With DFT (r2SCAN), we obtain for F2O2ScV (C2/c, No. 15) a net magnetic moment μ of 0.33 Bohr magnetons per atom. With PBE+D3, we obtain for GaAlAsSb (P3m1) (+2.4% uniaxial strain along [1-100]) a volume per atom of 27.0 Å³ per atom.